tetragonal Cu1 Rh4 (I4/m, no. 87) by HSE06 → Debye temperature from elastic constants 456.5 K